Simulation summary

When Rh2Ni2Mg3In (space group Fmmm, no. 69) (+3% biaxial strain in the (100) plane) is calculated with LDA, the volume is 14.5 Å³/atom.
When Ga4N3As (space group P3m1) is calculated with GFN1-xTB (tight binding), the volume is 15.7 Å³/atom.